LiSc$_2$Pt$_2$ (space group P4/mbm)
functional: DFT (r2SCAN)
net magnetic moment μ: 0.00 μB per atom

AgCuAl2Te4 (space group I-4)
functional: r2SCAN+rVV10
net magnetic moment μ: 0.00 μB per atom

ordered Cd$_{0.5}$Zn$_{0.5}$Te (space group R3m)
functional: r2SCAN+rVV10
net magnetic moment μ: 0.00 μB per atom

Th$_3$Hg$_2$C (space group Pmmn)
functional: DFT (r2SCAN)
net magnetic moment μ: 0.00 μB per atom

Cs2AgZn(SCN)5 (space group Pmn21)
functional: r2SCAN+rVV10
net magnetic moment μ: 0.00 μB per atom

MgZr$_2$N (space group R$\bar{3}$m)
functional: DFT (r2SCAN)
net magnetic moment μ: 0.00 μB per atom

LiZrAs (space group P4/nmm)
functional: r2SCAN+D4
net magnetic moment μ: 0.00 μB per atom

ordered CuIn$_{0.5}$Al$_{0.5}$Te$_2$ (space group I$\bar{4}$)
functional: HSE06+D3
net magnetic moment μ: 0.00 μB per atom

Ba4AlSi3 (space group Pmm2)
functional: DFT (r2SCAN)
remark: the magnetic order is undecided
net magnetic moment μ: 0.09 μB per atom

NH$_4$MnF$_3$ (space group Pnma)
functional: r2SCAN+U
net magnetic moment μ: 0.00 μB per atom

CaLuHg$_6$ (space group P$\bar{6}$m2)
functional: DFT (r2SCAN)
net magnetic moment μ: 0.00 μB per atom

Nb$_2$AlC MAX phase (space group P6$_3$/mmc)
functional: DFT (r2SCAN)
net magnetic moment μ: 0.00 μB per atom

HfTaFe$_4$ (space group P$\bar{3}$m1)
functional: DFT (r2SCAN)
net magnetic moment μ: 1.32 μB per atom

YPt$_2$Au$_3$ (space group P$\bar{6}$2m)
functional: DFT (r2SCAN)
net magnetic moment μ: 0.00 μB per atom

BaTh3As4 (space group R-3m)
functional: r2SCAN+rVV10
net magnetic moment μ: 0.00 μB per atom

Mg2CdTe3 (space group Cmc21)
functional: DFT (r2SCAN)
net magnetic moment μ: 0.00 μB per atom